{"formula": "lithium lanthanum iron oxide LiLa2FeO6", "sg": "#148", "case": "Ra-for-La substitution, 1 in 8", "xc": "r²SCAN", "remark": "not the ground state", "net spin moment of the cell [μB]": 13, "largest spin moment on one atom [μB]": 2.427}
{"formula": "ordered In0.4Al0.6Sb (1 0 0) surface", "sg": "#44", "case": "8.9 Å film", "xc": "sX-LDA", "calculated smallest direct gap [eV]": 1.181}
{"formula": "melilite-type Ba2MgGe2O7", "case": "S-for-O substitution (next to 1 Ge), 1 in 14", "xc": "r²SCAN+D3(BJ)", "remark": "doubtful: it includes the strain energy of another functional's geometry", "substitution energy [eV]": 2.38}
{"formula": "Cs2Cd2OSe2", "sg": "#12", "xc": "GGA-PBEsol", "formation energy [eV per atom]": -1.03}
{"formula": "InAl3As3Sb", "sg": "#160", "xc": "GGA-PBEsol", "bulk modulus [GPa]": 62}
{"formula": "SnGeSSe3", "sg": "#12", "case": "neutral Sn antisite on the S site, 24-atom cell, from the pure elements", "xc": "r²SCAN+D3(BJ)", "remark": "doubtful: a label or description may not fit the structure that was computed", "formation energy [eV]": 1.19}
{"formula": "Ni-Au-Zn compound Ni6AuZn5", "sg": "#10", "case": "neutral Zn-site vacancy (next to 8 Ni and 4 Zn), 24-atom cell, from the pure elements", "xc": "GGA-PBEsol", "formation energy [eV]": 2.33}
{"formula": "Mg-Hf-Zr compound MgHf4Zr5", "sg": "#123", "xc": "SOGGA", "remark": "doubtful: it includes the strain energy of another functional's geometry", "formation energy [eV per atom]": 0.04}